First-principles data

When the (H_i–Ag_Si) defect complex in silicon-I (charge -1, Cs symmetry, local vibrational mode: the 2nd highest of 2) is calculated with RPBE at r2SCAN's lattice, the harmonic wavenumber (64-site cell, one k-point) is 1185 cm-1.
When the (H_i–Ti_Si) defect complex in β-silicon nitride (charge -1, Cs symmetry, local vibrational mode: the 2nd highest of 8) is calculated with r²SCAN, the harmonic wavenumber is 1649 cm-1.
We ran HSE06 at r2SCAN's lattice on C on O's site next to N on O's site in α-quartz SiO2 (P3221) (charge 0, C1 symmetry, local vibrational mode: the highest of 2, in a phonon gap) (remark: its lab check passed, but had no case like this) and found that its harmonic wavenumber is 986 cm-1.